Simulation summary

Task: estimate the MACE-MPA-0 (machine-learned potential) result for Ba2IrO6 [Fm-3m, cubic].
Answer: lowest optical phonon at the zone centre (negative if imaginary) -68.56 cm⁻¹

Q: What does r2SCAN give for Ga4PAs3 [Amm2, orthorhombic]?
A: The bulk modulus is 76 GPa.

Q: What does PBE0 give for K2SI3Br3 [Fmm2, orthorhombic]?
A: The computed band gap is 1.90 eV.

Task: estimate the PBEsol result for MgZn3O4 [Pm, monoclinic].
Answer: lowest optical phonon at the zone centre (negative if imaginary) 90.95 cm⁻¹

Task: estimate the HISS result for C16H22N2O4S [P1, triclinic] (under 2 GPa pressure).
Answer: computed band gap 2.36 eV

Q: What does r2SCAN give for Pb4Hf3O10 [I4/mmm]?
A: The mean electron effective mass is 0.41 m_e.

Q: What does r2SCAN give for Zr5Se4 [I4/m, tetragonal]?
A: The lattice constant a is 10.45 Å, the lattice constant c is 3.662 Å, the density is 6.408 g/cm³, the mean distance to the nearest neighbour is 2.776 Å, the shortest distance from Se to its first shell of neighbours is 2.762 Å and the longest distance from Se to its first shell of neighbours is 2.882 Å.

Q: What does PBEsol give for Ag2SbInTe4 [C2, monoclinic] (remark: doubtful: it relaxed to a cell whose proportions differ from the given one's by over 8%)?
A: The mean electron effective mass is 0.25 m_e.